formula; space group; case; method; mean distance to the nearest neighbour [Å]; mean distance from the Sb site to its 6 nearest neighbours [Å]
Sb2Cl3Br3; Pm, No. 6; constrained to the Ru2Cl3Br3 lattice; PBE+D3(BJ); 2.695; 2.708